- monoclinic titanium gallium carbide (Ti3GaC) (space group #12), (110) slab, thickness t = 11.8 Å: DFT (r2SCAN) work function φ 3.02 eV
- triclinic Au3GeSb (space group #2), (010) slab, thickness t = 6.2 Å: DFT (r2SCAN) work function φ 4.63 eV
- monoclinic Sc8C2N3 (space group #12), (110) slab, thickness t = 16.6 Å: mBEEF work function φ 3.24 eV
- monoclinic palladium selenide (Pd5Se) (space group #12), (100) slab, thickness t = 7.7 Å: DFT (r2SCAN) work function φ 4.91 eV
- MoSi2, (101) film, about 12 Å thick, with As for the outermost Si: TM work function φ 4.70 eV
- iridium nickel boride (IrNi3B2), (100)-cut slab, thickness ≈ 11 Å, indexed as {111} in the underlying cubic cell, Pd substituted for the outermost Ir: hybrid DFT (HSE06) work function φ 4.74 eV
- hexagonal dihafnium selenide (space group #194), (10-10) slab, thickness t = 11.8 Å: hybrid DFT (HSE06) work function φ 4.03 eV
- tetragonal Zr2CrZn intermetallic (space group #123), (110) slab, thickness t = 9.2 Å: r²SCAN+SOC work function φ 4.11 eV
- Ti2Ga5 (space group P4/mbm), (100) surface, 4.5 Å film: PBEsol+D3(BJ)+SOC work function φ 3.90 eV
- germanium telluride, neutral Ge vacancy (V_{Ge}) in a sheet, 32-atom host supercell: DFT-PBEsol (remark: doubtful) work function φ 5.00 eV
- Ta3VW4 (space group P4/mmm), (110) surface, 6.7 Å film: DFT (r2SCAN) work function φ 4.82 eV
- iron nitride (Fe8N), (101)-cut slab, thickness ≈ 8 Å: optPBE-vdW work function φ 5.02 eV